DFT results

Sm3TmO6 (R-3) by r²SCAN+rVV10 => G 59 GPa, Young's modulus 156 GPa
CsBiTe2 (R-3m) by r²SCAN+rVV10 => G 16 GPa, Young's modulus 40 GPa
dysprosium palladium germanide Dy$_2$Pd$_2$Ge$_3$ (Cmcm) by DFT (r2SCAN) => G 64 GPa, Young's modulus 162 GPa
Ca-Pt-Ga compound CaPt$_4$Ga$_2$ (P4$_2$/mnm) by DFT (r2SCAN) => G 52 GPa, Young's modulus 142 GPa
B2 RhZr by DFT (r2SCAN) => G 24 GPa, Young's modulus 70 GPa
orthorhombic gadolinium indate by DFT (r2SCAN) => G 64 GPa, Young's modulus 170 GPa
InSe (Pnnm) by r²SCAN+rVV10 => G 20 GPa, Young's modulus 50 GPa
triclinic Al$_{11}$Mn$_4$ by DFT (r2SCAN) => G 79 GPa, Young's modulus 184 GPa
rubidium potassium telluride RbKTe$_2$ (Pmc2$_1$) by r²SCAN+rVV10 => G 11 GPa, Young's modulus 27 GPa
lanthanum zirconium antimonide LaZrSb (P4/nmm) by DFT (r2SCAN) => G 37 GPa, Young's modulus 95 GPa
Cu$_3$P$_{12}$Si$_8$W (P1) by DFT (r2SCAN) => G 54 GPa, Young's modulus 138 GPa
Ti-Rh-Cd compound Ti$_3$Rh$_2$Cd$_3$ (P4/mmm) by DFT (r2SCAN) => G 50 GPa, Young's modulus 130 GPa
U-Sc-Ni compound USc$_2$Ni$_9$ (R$\bar{3}$m) by DFT (r2SCAN) => G 70 GPa, Young's modulus 185 GPa
BCs$_2$H$_4$ (P2$_1$/m) by r²SCAN+rVV10 => G 2 GPa, Young's modulus 4 GPa
Li-Pd-Sn compound Li$_2$PdSn (Fm$\bar{3}$m) by r²SCAN+rVV10 => G 23.6 GPa, Young's modulus 63.4 GPa
cobalt gallium germanide Co$_2$Ga$_2$Ge (P$\bar{3}$m1) by r²SCAN+rVV10 => G 84 GPa, Young's modulus 216 GPa
NaGaCl4 (P212121) by r²SCAN+rVV10 => G 8 GPa, Young's modulus 21 GPa
Fe2GeO5 (P-1) by DFT (r2SCAN) => G 70 GPa, Young's modulus 181 GPa
sodium calcium platinum germanide NaCaPt$_2$Ge (Cc) by DFT (r2SCAN) => G 37 GPa, Young's modulus 96 GPa
nickel platinum silicide Ni$_2$PtSi (I4/mcm) by DFT (r2SCAN) => G 89 GPa, Young's modulus 238 GPa
zirconium copper oxide Zr$_4$CuO$_2$ (R$\bar{3}$m) by DFT (r2SCAN) => G 79 GPa, Young's modulus 203 GPa
zirconium nickel germanide ZrNi$_4$Ge$_2$ (P4$_2$/mnm) by DFT (r2SCAN) => G 75 GPa, Young's modulus 199 GPa
beryllium gallium oxide BeGa$_2$O$_4$ (P2$_1$/m) by DFT (r2SCAN) => G 53 GPa, Young's modulus 144 GPa
Ta-Mo-Fe compound Ta$_6$MoFe (Pm$\bar{3}$) by DFT (r2SCAN) => G 60 GPa, Young's modulus 165 GPa